DFT results

- Cu3Pd8 (C2/m, monoclinic): r2SCAN magnetisation 0.10 T, spin polarisation at Fermi level -45 %
- Ag3CaF12 (R-3c, rhombohedral): r2SCAN magnetisation 0.044 T, spin polarisation at Fermi level -100 %
- Co2GaNi9 (P4/mmm, tetragonal): r2SCAN magnetisation 0.87 T, spin polarisation at Fermi level -63 %
- Cr4PbS8 (C2/m, monoclinic): r2SCAN magnetisation 0.42 T, spin polarisation at Fermi level 96 %